With DFT (PBEsol), we obtain for TiCu in R-3m an average DOS within approximately ±0.2 eV of the Fermi level of 1.241 states/eV per atom and an average v<sub>F</sub> of 3.244 10⁵ m/s.

With WC, we obtain for Pt<sub>3</sub>Si<sub>4</sub>Zr in Pm ((001) in-plane biaxial strain of +3%) an average DOS within approximately ±0.2 eV of the Fermi level of 0.483 states/eV per atom.

Calculations on rocksalt CTa ([111] axis strained by -3%, remaining dimensions unchanged) with DFT (PBEsol) yield an average DOS within approximately ±0.2 eV of the Fermi level of 0.299 states/eV per atom, an average v<sub>F</sub> of 9.745 10⁵ m/s, a total energy per atom referenced to zero strain of 18.28 meV atom⁻¹ and an applied uniaxial stress (σ > 0 for tension) of -18.30 GPa.

With r2SCAN meta-GGA, we obtain for N<sub>5</sub>Ta<sub>3</sub>W<sub>2</sub> in Amm2 an average DOS within approximately ±0.2 eV of the Fermi level of 0.344 states/eV per atom.

Calculations on GeMoSi<sub>3</sub>W in Cm with DFT (PBEsol) yield an average DOS within approximately ±0.2 eV of the Fermi level of 0.110 states/eV per atom.

With DFT-LDA, we obtain for CoAs2 in Pnnm an average DOS within approximately ±0.2 eV of the Fermi level of 0.328 states/eV per atom.

Calculations on Al<sub>2</sub>MoTi in Pmmm with DFT (PBEsol) yield an average DOS within approximately ±0.2 eV of the Fermi level of 0.562 states/eV per atom and an average v<sub>F</sub> of 3.972 10⁵ m/s.

Calculations on AgLa<sub>2</sub>Sb<sub>4</sub>Zn in P-4m2 with r2SCAN meta-GGA yield an average DOS within approximately ±0.2 eV of the Fermi level of 0.181 states/eV per atom.

With r2SCAN meta-GGA, we obtain for rock-salt SiC in Fm-3m an average DOS within approximately ±0.2 eV of the Fermi level of 0.124 states/eV per atom.

Calculations on Ge<sub>2</sub>Ni<sub>6</sub>Si in P-6 with r2SCAN meta-GGA yield an average DOS within approximately ±0.2 eV of the Fermi level of 0.380 states/eV per atom.

With DFT (PBE), we obtain for GeSi<sub>3</sub>Ti<sub>2</sub>V<sub>2</sub> in Pmm2 (uniaxial strain ∥ [001]: +3%) an average DOS within approximately ±0.2 eV of the Fermi level of 0.670 states/eV per atom.

Calculations on Ti2SeS in Pmm2 (+2.4% biaxial strain in the (010) plane) with DFT (PBEsol) (remark: doubtful) yield an average DOS within approximately ±0.2 eV of the Fermi level of 0.188 states/eV per atom.

With DFT-LDA, we obtain for HfPtSe<sub>4</sub> in C2/m (remark: doubtful) an average DOS within approximately ±0.2 eV of the Fermi level of 0.172 states/eV per atom.

With r2SCAN+rVV10, we obtain for MoReSe<sub>4</sub> in P-6m2 an average DOS within approximately ±0.2 eV of the Fermi level of 0.599 states/eV per atom.

With DFT (PBEsol), we obtain for O<sub>2</sub>V(R) an average DOS within approximately ±0.2 eV of the Fermi level of 0.506 states/eV per atom and a spin polarization near the Fermi level of 83.03 %.

With r2SCAN meta-GGA, we obtain for Ba<sub>3</sub>LaPb<sub>2</sub> in Immm an average DOS within approximately ±0.2 eV of the Fermi level of 0.844 states/eV per atom.

Calculations on Co3NiCu3Hg in P-6m2 with LAK yield an average DOS within approximately ±0.2 eV of the Fermi level of 0.723 states/eV per atom, a spin polarization near the Fermi level of -59.33 % and a largest local spin magnetic moment μ<sub>spin</sub> of 2.018 Bohr magnetons.

Calculations on CoFeNiPt in Pmmm with DFT-LDA yield an average DOS within approximately ±0.2 eV of the Fermi level of 0.771 states/eV per atom, an average v<sub>F</sub> of 3.479 10⁵ m/s, a spin polarization near the Fermi level of -29.31 % and a largest local spin magnetic moment μ<sub>spin</sub> of 2.706 Bohr magnetons.

Calculations on LaTiO2Te in P4/mmm with DFT (PBE) yield an average DOS within approximately ±0.2 eV of the Fermi level of 0.442 states/eV per atom, a spin polarization near the Fermi level of 7.14 % and a largest local spin magnetic moment μ<sub>spin</sub> of 0.101 Bohr magnetons.

With revPBE, we obtain for alpha-MnS in Fm-3m ((001) in-plane biaxial strain of -1.2%) (remark: not the ground state) an average DOS within approximately ±0.2 eV of the Fermi level of 0.500 states/eV per atom, an average v<sub>F</sub> of 5.530 10⁵ m/s, a spin polarization near the Fermi level of -2.64 % and a largest local spin magnetic moment μ<sub>spin</sub> of 4.120 Bohr magnetons. In the lab, unstrained MnS (α, Fm-3m) shows an ordered moment of 5 μB (for Mn, low temperature, neutron diffraction).

Calculations on Ca<sub>2</sub>MoO<sub>6</sub>Ti in Fm-3m with DFT-LDA yield an average DOS within approximately ±0.2 eV of the Fermi level of 0.326 states/eV per atom.

With DFT (PBE), we obtain for AgAl<sub>3</sub>Cu in P2/m (uniaxial strain ∥ [100]: +1%) an average DOS within approximately ±0.2 eV of the Fermi level of 0.273 states/eV per atom.

With revTPSS, we obtain for Cd<sub>4</sub>SeTe<sub>3</sub> in P4/mmm an average DOS within approximately ±0.2 eV of the Fermi level of 0.312 states/eV per atom.

Calculations on Bi<sub>2</sub>Cd in I4/mmm with r2SCAN+rVV10 yield an average DOS within approximately ±0.2 eV of the Fermi level of 0.530 states/eV per atom.